compound; symmetry; case; theory; Bader charge of B (ground state) [e]; change in the Bader charge of B (from the perfect crystal) [e]
h-BN; P6_3/mmc, no. 194; pair made of the boron vacancy and magnesium substituting for boron, at the measured lattice, charge -2, atom: B with 4 N at 1.54 to 1.63 Å, 1.6 Å from the defect; r2SCAN; 2.24; 0.02